Calculated properties

Crystal  Case  Functional  Remark  Oxygen-17 quadrupolar coupling C_Q [MHz]
a-InGaZnO4  O atom (bonded to 2 In, 1 Ga and 1 Zn; 2.58 Å from the defect) at an O vacancy (charge +2; the missing O was bonded to 2 Ga and 1 Zn; nearest metals Ga at 2.1 Å, Zn at 2.2 Å, Ga at 2.6 Å, Zn at 3.0 Å and In at 3.2 Å)  HSE06 on r²SCAN geometries  such values missed their lab check; a learned potential made the glass  -3.10